tetragonal Zr₂VAg (P4/mmm) / r2SCAN / field gradient Vzz (Zr) -0.45 ×10²¹ V/m² / field gradient's asymmetry (Zr) 0.00 / quadrupole coupling size (Zr) 1.90 MHz / highest NQR line (Zr) 0.569 MHz / field gradient Vzz (V) 3.41 ×10²¹ V/m² / field gradient's asymmetry (V) 0.00
trigonal Ba₃HfTi₂O₉ (P3̄m1) / r2SCAN / field gradient Vzz (Hf) -1.57 ×10²¹ V/m² / field gradient's asymmetry (Hf) 0.00 / quadrupole coupling size (Hf) 128 MHz / highest NQR line (Hf) 27.4 MHz / field gradient Vzz (Ti) 0.086 ×10²¹ V/m² / field gradient's asymmetry (Ti) 0.00